{"formula": "monoclinic CuNiInSb", "sg": "P2₁", "case": "2/2 superlattice", "xc": "LDA", "density of states within about 0.4 eV of the Fermi level [states/eV per atom]": 0.367}
{"formula": "orthorhombic Nb₂TiVSi₄", "sg": "Pmm2", "xc": "r²SCAN", "density of states within about 0.4 eV of the Fermi level [states/eV per atom]": 0.492}